reaction Ti(CH3)Cl* → Ti(CH3)* + Cl* on C54-TiSi2(131) by non-spin-polarized r²SCAN+rVV10//rev-vdW-DF2 in VASP (remark: the same calculation in rev-vdW-DF2 missed its lab check; these minima needn't be the lowest) -> forward barrier from the local minimum just before the transition state 1.438 eV, reverse barrier from the local minimum just after the transition state 0.412 eV